Computed values

With r2SCAN meta-GGA, we obtain for double perovskite Ba2YReO6 a net magnetization of 0.20 μ_B/atom.
With r2SCAN meta-GGA, we obtain for Lu(BH4)3 in Fm-3c a zz component of the Lu electric-field-gradient tensor in its principal axis system of 0.00 ×10²¹ V/m², a zz component of the B electric-field-gradient tensor in its principal axis system of 0.01 ×10²¹ V/m², a (Vxx − Vyy)/Vzz at the B site of 0.00, an abs(CQ) for B of 0.010 MHz, a max. NQR freq. (B) of 0.005 MHz and a zz component of the H electric-field-gradient tensor in its principal axis system of 1.73 ×10²¹ V/m².
Calculations on the Mn-Pd-Ga compound MnPd3Ga in #15 with r2SCAN meta-GGA yield an elastic stiffness C11 of 243 GPa, an elastic stiffness C12 of 136 GPa, an elastic stiffness C13 of 86.8 GPa, an elastic stiffness C22 of 196 GPa, an elastic stiffness C23 of 129 GPa and an elastic stiffness C33 of 252 GPa.
With r2SCAN shifted to the HSE06 gap, we obtain for strontium silver selenide (SrAg2Se2) in #166 a static refractive index n(0) of 2.80, an electronic dielectric constant of 7.83, a 589 nm refractive index of 2.81, a long-wavelength birefringence of 0.091, a refractive-index anisotropy at 589 nm of 0.145 and an E_onset (direct absorption, α = 1/μm) of 0.85 eV.